DFT results

Formula, System, Method, Remark, Reverse activation barrier measured from the adsorbed final state [eV]
"alpha-cristobalite SiO2 (101) surface, single silanol coverage 4.9 /nm²", "reaction O-SiH(NMe2)2* → O-SiH(NMeCH2)* + HNMe2 (hydrogen transfer between ligands; following O-H* + SiH(NMe2)3 → O-SiH(NMe2)2* + HNMe2; the grafted Si is bonded to one O of the surface), 1.63 nm² surface cell", ωB97M-V//r²SCAN+rVV10 with a CCSD(T) cluster correction, not checked against measurements; a lower path may exist; other bonds change too, 1.26